Simulation summary

Calculations on La4N2S3 in Pnnm with r²SCAN yield an inverse volume compressibility of 43.9 GPa.
Calculations on SnIn2Au2 in Cmcm with r²SCAN yield a density of electronic states at εF of 0.33 per eV per atom.